{"compound": "bare Ru(0001)", "system": "reaction HfCl4 → HfCl3* + Cl* at a full inhibitor layer of benzotriazole (bound by benzotriazole → C6H5N3*; 1.9 per nm²), less one molecule per cell,, 1.57 nm² cell, gas at 10 Pa", "method": "transition-state theory on optB88-vdW//r²SCAN+rVV10", "remark": "not checked against measurements; the product can fall back, so it assumes a further step that takes 1 s; with estimated vibrations", "base-10 logarithm of the per-site net rate in s⁻¹ at 150 °C, assuming no competing reactions": -0.7, "base-10 logarithm of the per-site net rate in s⁻¹ at 250 °C, assuming no competing reactions": -0.4, "base-10 logarithm of the per-site net rate in s⁻¹ at 350 °C, assuming no competing reactions": -0.3}
{"compound": "amorphous Ga-Zn oxide (Ga:Zn = 1:5)", "system": "O atom (neighbours Zn at 1.91 Å (which has 4 O), Zn at 1.92 Å (5 O), Zn at 1.96 Å (4 O), Zn at 2.22 Å (5 O); 2.51 Å from the defect) at interstitial H (charge 0; as H on metal; nearest metals Zn at 1.8 Å, Zn at 1.8 Å, Zn at 2.7 Å, Zn at 2.9 Å and Zn at 2.9 Å)", "method": "HSE06 on r²SCAN geometries", "remark": "a learned potential made the glass; this form is never the stable one in HSE06", "A_iso(¹⁷O) [MHz]": -14.7, "oxygen-17 principal hyperfine parameter A of smallest magnitude [MHz]": 1.5, "principal ¹⁷O HFCC (middle in magnitude) [MHz]": 1.7, "principal ¹⁷O hyperfine coupling constant of largest magnitude [MHz]": -47.3}
{"compound": "amorphous ternary oxide containing indium and zinc in a mole ratio of 1 to 1", "system": "12 O atoms (those within 4 Å of the defect) at an O vacancy (charge +2; the missing O was bonded to 3 In and 1 Zn; nearest metals Zn at 2.1 Å, In at 2.4 Å, In at 2.6 Å, In at 2.7 Å and Zn at 2.8 Å)", "method": "r2SCAN", "remark": "not checked against measurements; a learned potential made the glass; without the cell's charged background, about 0.2 eV higher per unit of positive charge", "average initial-state O 1s BE shift vs. the same atoms in the defect-free cell [eV]": 0.18}
{"compound": "thermal ALD of RuAl on Al-terminated RuAl(100) from Ru(dmbd)(CO)3, then Al(C2H5)3", "system": "doses: 10 Pa for 2 s then 100 Pa for 10 s, with 5 s purges, dmbd: 2,3-dimethylbutadiene", "method": "a mean-field microkinetic model on optB88-vdW//rev-vdW-DF2 (worse than guessing on published processes)", "remark": "this model missed its lab check; growth from the precursor alone may be false; the model has no sink for the precursor's carbon, so any that stays limits growth; the cycles deposit an excess of the co-reactant's metal, with solid Al2O3 favoured; the co-reactant alone keeps depositing its own metal", "net growth per cycle (GPC) of Al at 300 °C [atoms/nm²]": 23, "net growth per cycle (GPC) of Ru at 300 °C [atoms/nm²]": 0.00}
{"compound": "unsupported 8-cation-layer (011) slab cleaved from ferroelectric o-ZrO2 (Pca21)", "system": "polar direction c, 38 Å² surface cell with 1 H⁺ attached to the negative face and 1 Cl⁻ to the positive face", "method": "HSE06 on r²SCAN+rVV10 geometries", "remark": "not checked against measurements; sensitive to the arrangement of H; the k-mesh can miss a band edge", "electron affinity (EA) based on the bulk conduction band edge, on the face with positive polarisation charge [eV]": 4.05, "electron affinity from the bulk CBM at the negative polar surface [eV]": 1.26}
{"compound": "reaction Ir(Me-amd)(CO)2* → Ir(Me-amd)(CO)* + CO* on Ir(111)", "system": "Me-amd: N,N'-dimethylacetamidinate", "method": "r²SCAN+rVV10//rev-vdW-DF2", "remark": "the same calculation in rev-vdW-DF2 missed its lab check; the top lies below the separated reactants or products", "reaction barrier measured from the adsorbed reactant [eV]": -0.04, "apparent activation barrier, referenced to the gas-phase reactant [eV]": -4.00}
{"compound": "the aqueous cleavage of the Si-Ge bond of SiH2(OH)-GeH3 (a cluster model of SiGe) by HF2⁻", "system": "3 further explicit waters, etchant at 1 mol/L, associative path", "method": "LC-ωPBE-D3(BJ)/SMD//B3LYP-D4", "remark": "this method missed its lab check; the change with temperature is unreliable; ωB97M-V's barriers for Ge and SiGe are far above those from measured etch rates", "log10 of the pseudo-first-order Eyring rate constant per bond in s⁻¹ at 80 °C and 1 mol/L etchant": 1.2}
{"compound": "gas-phase reaction ZnH(NHtBu) → ZnH(NH2) + Me2C=CH2", "method": "r²SCAN-D4//PBE0-D3(BJ)", "remark": "not checked against measurements", "ΔH(298 K) of reaction [kJ/mol]": 62.3}
{"compound": "the aqueous cleavage of the Si-N bond of SiH2(NH2)-NHSiH3 (a cluster model of hydrogen-rich nitride or polysilazane) by acid hydrolysis with H3O⁺", "system": "3 further explicit waters, etchant at 1 mol/L, associative path", "method": "ωB97M-V/SMD//B3LYP-D4", "remark": "this method missed its lab check; probably overstates the barrier, as another protonated group would leave first; rough, as its top isn't a saddle; ωB97M-V's Si-N barriers are far below those from measured etch rates", "gas-phase electronic energy component of the Gibbs free energy of activation at 25 °C [kJ/mol]": 54.7, "ΔΔG‡_solv (continuum model, 25 °C) [kJ/mol]": -14.7, "ZPE part of the Gibbs barrier (25 °C) [kJ/mol]": -13.9, "thermal contribution to the activation enthalpy (excluding zero-point energy) at 25 °C [kJ/mol]": 2.5, "−TΔS‡ at 25 °C [kJ/mol]": -5.4}
{"compound": "V_O near the a-Al2O3/a-InGa3Zn2O8 interface", "system": "at a depth of 1.9 Å in amorphous Al2O3 from interface 1, with 2 Al and 1 Ga nearest neighbors, E_F = E_VBM of a-InGa3Zn2O8, relative to molecular O2", "method": "r2SCAN", "remark": "one site in one model; a nearby site is lower; a lower state of another sort isn't counted; a lower structure may be missing; not checked against measurements", "E_f (q = +2) [eV]": 0.74}
{"compound": "product complex of the gas-phase protolysis IrCp(CO)2 + HI → IrI(CO)2 + CpH", "system": "singlet state", "method": "PBE0-D3(BJ)//ωB97X-D3(BJ)", "remark": "not checked against measurements", "H − H(separated reactants) at 298 K [kJ/mol]": -61.3}
{"compound": "sinoite (disilicon dinitride oxide)", "system": "Cu at the Si position (Cu_{Si}), charge +1, spin 2, about C1 symmetry, nucleus: O with 1 Si at 1.61 Å and 1 Cu at 1.78 Å, 1.78 Å from the atom with the most spin", "method": "r²SCAN on HSE06 geometries", "integrated spin magnetization in the atom's Voronoi volume [electrons]": 0.271}